First-principles data

compound, system, functional, remark, result
asymmetric Σ9 (552)/(-1-12) grain boundary in FCC Cu with tilt axis [1-10], -, LAK + Landauer transport, the same calculation in r2SCAN missed its lab check; may depend on the cell's size; the boundary changed form in its last relaxation, resistance–area product (RA) 0.192 fΩ m²; R̄ (incident from (552) grain) 18.7 %; R̄ (incident from (-1-12) grain) 17.1 %; Landauer G/A 0.9333 ×10¹⁵ S/m²
Σ33 (118)[1-10] symmetric tilt grain boundary in bcc W, -, PBEsol with spin–orbit coupling + Landauer transport, the same calculation in r2SCAN missed its lab check, resistance–area product (RA) 1.19 fΩ m²; R̄ 49.1 %; Landauer G/A 0.4141 ×10¹⁵ S/m²
"Cu/TaN/Cu trilayer of fcc Cu(111) and rock-salt TaN(001), the TaN being 4 atomic planes thick", "listed from the bottom up, matched at 5:3:5 surface cells, strained by up to 2.8%, each crystal's close-packed rows turned from the last one's by 14° then 14°, the two leads aligned", r2SCAN + Landauer transport, this method missed its lab check on sharp joins of pure metals; an idealized interface, resistance–area product (RA) 2.49 fΩ m²; R̄ 73.4 %; Landauer G/A 0.2955 ×10¹⁵ S/m²
the CsCl-type RuAl(110) / 7 atomic planes of N-terminated rock-salt TiN(111) / CsCl-type RuAl(110) junction, "listed from the bottom up, matched at 6:10:6 surface cells, strained by up to 1.6%, each crystal's close-packed rows turned from the last one's by 19° then 19°", LAK + Landauer transport, the same calculation in r2SCAN missed its lab check on sharp joins of pure metals; an idealized interface, resistance–area product (RA) 2.77 fΩ m²; R̄ 79.1 %; Landauer G/A 0.2854 ×10¹⁵ S/m²
fcc Ir(111) junction with an Cl areal density of 6.9 × 10¹⁸ m⁻² between the two Ir leads, "listed from the bottom up, close-packed rows parallel, the two leads aligned", PBEsol + Landauer transport, the same calculation in r2SCAN missed its lab check on sharp joins of pure metals; an idealized interface, resistance–area product (RA) 0.860 fΩ m²; R̄ 62.0 %; Landauer G/A 0.7204 ×10¹⁵ S/m²
asymmetrical 85° grain boundary (1 -1 0 1)/(-5 6 -1 -7) of hcp Ru, -, r2SCAN + Landauer transport, this method missed its lab check, resistance–area product (RA) 0.634 fΩ m²; R̄ (incident from (1 -1 0 1) grain) 50.7 %; R̄ (incident from (-5 6 -1 -7) grain) 51.6 %; Landauer G/A 0.8066 ×10¹⁵ S/m²
Σ19 (116)[1-10] symmetric tilt grain boundary in fcc Rh, -, PBEsol + Landauer transport, the same calculation in r2SCAN missed its lab check; may depend on the cell's size; may include another fault beside the boundary, resistance–area product (RA) 0.467 fΩ m²; R̄ 52.4 %; Landauer G/A 1.123 ×10¹⁵ S/m²
asymmetric 21.8° grain boundary (1 -5 3)/(1 -17 5) (Σ21) in bcc Mo, -, LAK + Landauer transport, the same calculation in r2SCAN missed its lab check, resistance–area product (RA) 0.893 fΩ m²; R̄ (incident from (1 -5 3) grain) 50.4 %; R̄ (incident from (1 -17 5) grain) 51.9 %; Landauer G/A 0.5727 ×10¹⁵ S/m²
hcp-Hf (32-51) twin GB, -, PBEsol with spin–orbit coupling + Landauer transport, the same calculation in r2SCAN missed its lab check, resistance–area product (RA) 2.03 fΩ m²; R̄ 50.8 %; Landauer G/A 0.2500 ×10¹⁵ S/m²
hcp Ru(0001) / B20 PdAl(001) junction, "listed from the bottom up, matched at 15:4 surface cells, strained by up to 1%, each crystal's close-packed rows turned from the last one's by 7°", PBEsol + Landauer transport, the same calculation in r2SCAN missed its lab check on sharp joins of pure metals; an idealized interface, resistance–area product (RA) 3.79 fΩ m²; ⟨R⟩ for electrons impinging from the bottom Ru lead 88.8 %; average reflection probability of electrons arriving from the overlying PdAl 53.7 %; Landauer G/A 0.1879 ×10¹⁵ S/m²
Σ53 (950)[001] symmetric tilt grain boundary in bcc Ta, -, PBEsol with spin–orbit coupling + Landauer transport, the same calculation in r2SCAN missed its lab check; may depend on the cell's size, resistance–area product (RA) 0.655 fΩ m²; R̄ 53.8 %; Landauer G/A 0.8213 ×10¹⁵ S/m²
the Σ11 (113)[1-10] symmetric tilt grain boundary in CsCl-type IrAl, -, r2SCAN + Landauer transport, this method missed its lab check on pure metals' clean boundaries; may not be converged, resistance–area product (RA) 9.09 fΩ m²; R̄ 74.0 %; Landauer G/A 0.08137 ×10¹⁵ S/m²
Σ5 (430)/(100)[001] asymmetric tilt grain boundary in CsCl-type NiAl, -, PBEsol + Landauer transport, the same calculation in r2SCAN missed its lab check on pure metals' clean boundaries, resistance–area product (RA) 0.914 fΩ m²; R̄ (incident from (430) grain) 49.1 %; R̄ (incident from (100) grain) 47.0 %; Landauer G/A 0.5257 ×10¹⁵ S/m²
two CsCl-type IrAl(110) crystals separated by 7 atomic planes of rock-salt TiN(111) with N termination, "listed from the bottom up, matched at 6:10:6 surface cells, strained by up to 1.3%, each crystal's close-packed rows turned from the last one's by 19° then 19°", PBEsol with spin–orbit coupling + Landauer transport, the same calculation in r2SCAN missed its lab check on sharp joins of pure metals; an idealized interface, resistance–area product (RA) 10.5 fΩ m²; R̄ 76.2 %; Landauer G/A 0.07248 ×10¹⁵ S/m²
Σ3 (111)[1-10] symmetric tilt grain boundary in rock-salt TaC, -, LAK + Landauer transport, the same calculation in r2SCAN missed its lab check on pure metals' clean boundaries, resistance–area product (RA) 0.811 fΩ m²; R̄ 48.2 %; Landauer G/A 0.5945 ×10¹⁵ S/m²
Al/Ru/Al sandwich with fcc (111) leads and a 4-plane hcp Ru(0001) spacer, "listed from the bottom up, strained by up to 3%, close-packed rows parallel, the two leads aligned", LAK + Landauer transport, the same calculation in r2SCAN missed its lab check on sharp joins of pure metals; an idealized interface, resistance–area product (RA) 1.45 fΩ m²; R̄ 67.3 %; Landauer G/A 0.4625 ×10¹⁵ S/m²